Simulation summary

r²SCAN+rVV10 gives Pnma MoO3(100) on Pm-3m TlBr(110) a work of separation of 0.220 J m-2, a minimum distance across the interface d_min of 2.90 angstrom and an interface dipole of 0.459 eV.

r²SCAN+rVV10 with HSE06 band edges gives Pm-3m KZnF3(100) on Pnma CsPbBr3(010) a VBO (film − the substrate) of -3.26 eV and a CBO (film − the substrate) of 1.45 eV.

r²SCAN+rVV10 gives a PdCoO2(01-12)/CaMg2N2(0001) stack a minimum distance across the interface d_min of 1.95 angstrom and an interface dipole of 1.86 eV.

r²SCAN+rVV10 gives a CaF2(111)/BAs(110) stack a work of separation of 0.657 J m-2, a minimum distance across the interface d_min of 1.46 angstrom and an interface dipole of -1.46 eV.

r²SCAN+rVV10 with HSE06 band edges gives Fm-3m SrF2(110) on I-42d CdSiAs2(101) a VBO (film − the substrate) of -4.80 eV and a CBO (film − the substrate) of 2.82 eV.

r²SCAN+rVV10 gives P63mc ZnO(10-10) on F-43m SiC(111)B a work of separation of 3.58 J m-2, a minimum distance across the interface d_min of 1.66 angstrom and an interface dipole of -0.921 eV.

r²SCAN+rVV10 gives an AlN(11-20)/Si(110) stack a work of separation of 2.28 J m-2, a minimum distance across the interface d_min of 1.80 angstrom and an interface dipole of -1.39 eV.

DFT (r2SCAN) gives Sc3MgO (Pm-3m) a bulk modulus B_0 of 90 GPa.

r²SCAN+rVV10 gives P21 HfZrO4(001) [ferroelectric hafnia (100)] on I-42m Zr3GeO8(001) a work of separation of 3.38 J m-2, a minimum distance across the interface d_min of 2.14 angstrom and an interface dipole of 0.113 eV.

r²SCAN+rVV10 with HSE06 band edges gives CuInS2(110) covered by cubic PbTiO3(110) a VBO (film − the substrate) of -1.54 eV and a CBO (film − the substrate) of -0.0181 eV.

r²SCAN+rVV10 gives Fm-3m NdSb(100) on Pm-3m BaSnO3(100) (remark: this method failed a lab check: work of separation) a work of separation of 1.33 J m-2.

r²SCAN+rVV10 predicts that a V2AlC(0001)/K3Sb(0001) stack has a minimum distance across the interface d_min of 3.00 angstrom and an interface dipole of 2.98 eV.

DFT (r2SCAN) gives Pt2InSn (P-6m2) a formation energy from the elements of -0.62 eV/atom.

DFT (r2SCAN) predicts that LuB3 (Pmma) has a mass of Mg taken up in step 1 relative to initial sample mass of 23.4 %.

r²SCAN+rVV10 gives B4C (boron carbide) (P2_1/m) a magnetization M of 0.00 μ_B/atom.

r²SCAN+rVV10 with HSE06 band edges gives P-3m1 SnS2(0001) on I-42d CuAlS2(101) a VBO (film − the substrate) of -1.15 eV and a CBO (film − the substrate) of -2.00 eV.

DFT (r2SCAN) gives ZrOsB (I41md) a density ρ of 10.88 g/cm3, an energy relative to competing phases of 425 meV atom⁻¹, a cohesion energy of 6.99 eV/atom and a DOS at the Fermi level of 0.76 per eV per atom.

r²SCAN+rVV10 gives an AlSb(110)/Ta3N5(001) stack a work of separation of 1.04 J m-2, a minimum distance across the interface d_min of 1.90 angstrom and an interface dipole of 1.20 eV.

r²SCAN+rVV10 with HSE06 band edges gives Fm-3m KI(100) on Fm-3m KCl(100) a VBO (film − the substrate) of 1.34 eV and a CBO (film − the substrate) of -0.545 eV.

a dielectric-dependent hybrid with spin–orbit coupling predicts that the junction between β-Al0.5In0.25Ga1.25O3 and β-AlInxGa1−xO3 (x = 0.5) on β-Ga2O3(−201) has a CBO (second layer − the first layer) of 0.0249 eV, a calculated energy gap of the first layer of 5.18 eV and a calculated energy gap of the second layer of 5.13 eV.

r²SCAN+rVV10 predicts that a NaCl(100)/Bi2MoO6(100) stack, lattice match 2 has a work of separation of 0.552 J m-2, a minimum distance across the interface d_min of 2.22 angstrom and an interface dipole of -0.923 eV.

r²SCAN+rVV10 with HSE06 band edges gives a ZrNCl/Sb2Te3 heterobilayer a CBO (top layer − the bottom layer) of -0.0669 eV.

r²SCAN+rVV10 with HSE06 band edges gives Bi2Se3 on SiH (remark: this method failed a lab check: barrier for holes) a VBO (bottom layer − the top layer) of 0.768 eV.

DFT (r2SCAN) predicts that Al28Ta3O45 (P321) has a formation energy from the elements of -3.14 eV/atom.